Computed values

Crystal & Symmetry & System & Method & Remark & Defect formation enthalpy ΔHf [eV] \\
\hline
AcHgO6I & P312 & neutral F interstitial, 27-atom cell, from the pure elements & r2SCAN meta-GGA & - & -0.8 \\
CdHg4As2I4 & P2_1 & neutral point defect Vac_As (site 1 of 2), 44-atom supercell, referenced to the pure elements & MS1 & doubtful: it includes the strain energy of another functional's geometry & 1.9 \\
Y8GeP3S4 & R-3m & neutral point defect Vac_S (site 1 of 2), 32-atom supercell, referenced to the pure elements & SevenNet-l3i5 (machine-learned potential) & - & 4.4 \\
Be2Zn5S4Se3 & R3m & neutral point defect Vac_Zn (site 4 of 5), 56-atom supercell, referenced to the pure elements & r2SCAN+D3(BJ) & doubtful: it includes the strain energy of another functional's geometry & 3.5 \\
BaCoF6 & R-3m & neutral Co vacancy, 32-atom cell, from the pure elements & DFT (PBEsol) & - & 11.2 \\
InAl5P3As3 & P3m1 & neutral point defect Vac_P (site 2 of 3), 36-atom supercell, referenced to the pure elements & HSE06 hybrid DFT & doubtful: it includes the strain energy of another functional's geometry & 1.7 \\
In5AlSb6 & P-4m2 & neutral point defect Sb_In (site 2 of 3), 24-atom supercell, referenced to the pure elements & r2SCAN meta-GGA & - & 1.8 \\
NaNiO6I & P312 & neutral Ni interstitial, 27-atom cell, from the pure elements & r2SCAN+rVV10 & doubtful: it includes the strain energy of another functional's geometry & -1.6 \\
InGa3N2As2 & Cmm2 & neutral point defect Vac_Ga (site 1 of 2), 32-atom supercell, referenced to the pure elements & HSE06 hybrid DFT & doubtful: it includes the strain energy of another functional's geometry & 1.8 \\
Sr2Pt3GaSi4 & P-4m2 & neutral Ga-on-Si antisite (site 3 of 3), 30-atom cell, from the pure elements & r2SCAN meta-GGA & - & -0.1 \\
ordered Sc0.5In0.5N & P-4m2 & neutral point defect Vac_Sc, 32-atom supercell, referenced to the pure elements & HSE06 hybrid DFT & doubtful: it includes the strain energy of another functional's geometry & 10.4 \\
Sr6PdNi & P-31c & neutral point defect Ni_Pd, 32-atom supercell, referenced to the pure elements & MACE-MPA-0 (machine-learned potential) & - & 1.4 \\
CdZn2SeTe2 & I-4m2 & neutral point defect Vac_Se, 30-atom supercell, referenced to the pure elements & r2SCAN meta-GGA & - & 3.4 \\
Pt7ZnSi2 & I4/mmm & neutral Zn-on-Pt antisite (4-fold site), 30-atom cell, from the pure elements & MACE-MPA-0 (machine-learned potential) & - & 1.0 \\
In4Ga3PAs6 & P1 & neutral point defect As_Ga (site 2 of 3), 28-atom supercell, referenced to the pure elements & r2SCAN meta-GGA & - & 2.3 \\
PdRhSe3 & R-3 & neutral point defect Vac_Rh, 30-atom supercell, referenced to the pure elements & r2SCAN meta-GGA & - & 1.6 \\
Be2CdZn2Se5 & R3m & neutral point defect Vac_Se (next to 4 Zn), 40-atom supercell, referenced to the pure elements & r2SCAN+SOC & doubtful: it includes the strain energy of another functional's geometry & 4.0 \\
Zr5P2Se4 & C2/m & neutral point defect Vac_Se (3-fold site), 33-atom supercell, referenced to the pure elements & HSE06+D3(BJ) & doubtful: it includes the strain energy of another functional's geometry & 3.5 \\
LaScPd6 & P4/mmm & neutral point defect Vac_La, 32-atom supercell, referenced to the pure elements & r2SCAN meta-GGA & - & 4.8 \\
Sc2PdZn5 & P2_1/m & neutral point defect Vac_Pd, 32-atom supercell, referenced to the pure elements & r2SCAN meta-GGA & doubtful: it includes the strain energy of another functional's geometry & 1.7 \\
Hf2Mn3Fe & R-3m & neutral point defect Mn_Fe, 24-atom supercell, referenced to the pure elements & HSE06 hybrid DFT & doubtful: it includes the strain energy of another functional's geometry & 0.7 \\
RbMgBO3 & P2_13 & neutral point defect Vac_Mg, 24-atom supercell, referenced to the pure elements & LAK & doubtful: it includes the strain energy of another functional's geometry & 9.0 \\
HfPtNiZn & F-43m & neutral point defect Zn_Pt, 32-atom supercell, referenced to the pure elements & r2SCAN+SOC & - & 1.6 \\
Si4CGe3 & Pmm2 & neutral point defect Vac_Si (next to 4 Ge), 32-atom supercell, referenced to the pure elements & r2SCAN meta-GGA & - & 2.2 \\